Within r²SCAN, O_i in a-In-Ga-Zn-O (In:Ga:Zn = 2:3:1) (at a site where it rests at charge 0 as a peroxide ion, with O bonded to In at 2.12 Å, In at 2.19 Å, and O bonded to Ga at 2.00 Å, Ga at 2.03 Å, Fermi level at the conduction band minimum, against ½O2) (remark: a learned potential made the glass; not checked against measurements, and a related check on crystals missed; one site in one model) is found to have a ΔEf (charge 0) of 0.93 eV and a ΔEf (charge -2) of -1.01 eV. NHN adsorbed on Ru(10-11) was studied in rev-vdW-DF2 (remark: this method missed its lab check), where its reaction energy of formation from gaseous NH3 and gaseous H2 equals 0.37 eV.